Calculated properties

Q: What does LDA give for Ir2Zr2La (space group I4/mmm)?
A: The electronic density of states near the Fermi level (within about 0.2 eV) is 0.770 states/eV per atom.

Q: What does WC give for In2AgAu2Pt (space group R3m) (external pressure of 1.5 GPa)?
A: The electronic density of states near the Fermi level (within about 0.2 eV) is 0.387 states/eV per atom.

Task: estimate the r²SCAN result for NiRuMoW (space group Pmm2) (ε_[010] = -1.6%, uniaxial).
Answer: electronic density of states near the Fermi level (within about 0.2 eV) 0.919 states/eV per atom, Fermi velocity averaged over the Fermi surface 3.447 10⁵ m/s, E(ε) − E(0) 4.040 meV/atom and σ_uniaxial (tensile > 0) -5.785 GPa

Q: What does LDA give for ZrTi2Se5Te (space group P3m1) (under biaxial strain of +3% in the (0001) plane, other dimensions fixed) (remark: doubtful: the average over energy may be far from the value at the Fermi level itself, and can even change the other way)?
A: The electronic density of states near the Fermi level (within about 0.2 eV) is 0.289 states/eV per atom.

Q: What does rMS-RPBEl give for cubic NbBaO3 (-2% biaxial strain parallel to (110))?
A: The electronic density of states near the Fermi level (within about 0.2 eV) is 0.247 states/eV per atom, the E(ε) − E(0) is 11.18 meV/atom and the average in-plane normal stress (+ tensile, − compressive) is -6.469 GPa.

Q: What does r²SCAN give for Al2Co4NiCr (space group R-3m)?
A: The electronic density of states near the Fermi level (within about 0.2 eV) is 0.503 states/eV per atom, the spin polarization ratio near the Fermi energy is 59.88 % and the max. atomic spin moment ms is 1.603 μ_B.

Q: What does mBEEF give for Sc2AsSb (space group R-3m) (under biaxial strain of +1.5% in the (10-10) plane, other dimensions fixed)?
A: The electronic density of states near the Fermi level (within about 0.2 eV) is 0.152 states/eV per atom and the Fermi velocity averaged over the Fermi surface is 6.358 10⁵ m/s.

Q: What does vdW-DF3-opt2 give for Pt4HfScSi2 (space group Amm2)?
A: The electronic density of states near the Fermi level (within about 0.2 eV) is 0.331 states/eV per atom.

Q: What does r²SCAN give for Ni4Sr2GeP3 (space group Amm2)?
A: The electronic density of states near the Fermi level (within about 0.2 eV) is 0.546 states/eV per atom.

Task: estimate the HSE06 result for Ir2Ti (space group Cmmm).
Answer: electronic density of states near the Fermi level (within about 0.2 eV) 0.432 states/eV per atom, G_Hill 152.2 GPa, E_VRH 390.9 GPa, Poisson's ratio (Hill) 0.284, longitudinal wave velocity of the polycrystalline aggregate 5.498 km/s and transverse sound velocity vt of the polycrystalline aggregate 3.021 km/s

Task: estimate the rev-vdW-DF2 result for SnTa2S4Se2 (space group P3m1) (-1.2% biaxial strain parallel to (0001)).
Answer: electronic density of states near the Fermi level (within about 0.2 eV) 0.723 states/eV per atom, E(ε) − E(0) 2.471 meV/atom and average in-plane normal stress (+ tensile, − compressive) -1.424 GPa

Q: What does r²SCAN give for SnAl2BaO6 (space group P4/mmm) (remark: doubtful: the average over energy may be far from the value at the Fermi level itself, and can even change the other way)?
A: The electronic density of states near the Fermi level (within about 0.2 eV) is 0.131 states/eV per atom.

Q: What does PBEsol give for FePt2Mn6 (space group C2/m) (remark: not the ground state; doubtful)?
A: The electronic density of states near the Fermi level (within about 0.2 eV) is 1.070 states/eV per atom, the spin polarization ratio near the Fermi energy is 1.85 % and the max. atomic spin moment ms is 1.816 μ_B.

Task: estimate the HSE06 result for FePdS2 (space group P-6m2) (-2% uniaxial strain along [0001]).
Answer: electronic density of states near the Fermi level (within about 0.2 eV) 0.302 states/eV per atom, spin polarization ratio near the Fermi energy 45.49 % and max. atomic spin moment ms 2.684 μ_B

Q: What does TM give for Sn3Ge2 (space group Cm) (shear strain of +3.6% between the [100] and [010] directions)?
A: The electronic density of states near the Fermi level (within about 0.2 eV) is 0.435 states/eV per atom.

Task: estimate the PBEsol+U result for anti-CdI2-type dititanium oxide.
Answer: electronic density of states near the Fermi level (within about 0.2 eV) 0.344 states/eV per atom and Fermi velocity averaged over the Fermi surface 4.119 10⁵ m/s

Q: What does MS2 give for MgBaF2 (space group R-3m)?
A: The electronic density of states near the Fermi level (within about 0.2 eV) is 0.098 states/eV per atom.

Task: estimate the LDA (VWN) result for SnGa2Rh2 (space group P-3m1).
Answer: electronic density of states near the Fermi level (within about 0.2 eV) 0.559 states/eV per atom

Q: What does revTPSS give for BiHfSc (space group P4/nmm)?
A: The electronic density of states near the Fermi level (within about 0.2 eV) is 0.830 states/eV per atom.

Q: What does r²SCAN+rVV10 give for WPtSe4 (space group C2/m)?
A: The electronic density of states near the Fermi level (within about 0.2 eV) is 0.467 states/eV per atom.

Q: What does SCAN+rVV10 give for Ni4Fe3Co (space group P4/mmm)?
A: The electronic density of states near the Fermi level (within about 0.2 eV) is 0.714 states/eV per atom, the spin polarization ratio near the Fermi energy is -62.56 % and the max. atomic spin moment ms is 2.907 μ_B.

Task: estimate the LDA result for MoW2Ge2Si4 (space group Fmm2) (shear strain of +1.5% between the [001] and [100] directions).
Answer: electronic density of states near the Fermi level (within about 0.2 eV) 0.128 states/eV per atom

Q: What does HSE12s give for ZnCu2Au6 (space group Fmmm) (remark: doubtful: it relaxed to a cell whose proportions differ from the given one's by over 8%)?
A: The electronic density of states near the Fermi level (within about 0.2 eV) is 0.235 states/eV per atom.

Task: estimate the PBEsol+SOC result for CoNi5 (space group P-62m).
Answer: electronic density of states near the Fermi level (within about 0.2 eV) 1.511 states/eV per atom, max. atomic spin moment ms 1.778 μ_B and maximum magnitude of the site-projected orbital moment 0.073 μ_B